We ran MACE-MPA-0 (machine-learned potential) on Cs3RbOBr2 (Immm, orthorhombic) and found that its cell volume per atom is 42.4 Å^3/atom. When MnBSi (P21/m, monoclinic) is calculated with r2SCAN, the cell volume per atom is 9.8 Å^3/atom.